First-principles data

According to RPBE, an ordered alloy with Ta on 1 of 16 W sites in W (Im-3m) (neutral W15Ta cell of symmetry Pm-3m, in tension along [100], other stresses relaxed) has a true tensile stress (at 1% tensile strain) of 3.90 GPa, a true tensile stress (at 2.5% tensile strain) of 9.20 GPa, a true tensile stress (at 5% tensile strain) of 16.4 GPa, a true tensile stress (at 7.5% tensile strain) of 21.9 GPa, a true tensile stress (at 10% tensile strain) of 25.5 GPa and a true tensile stress (at 12.5% tensile strain) of 27.0 GPa.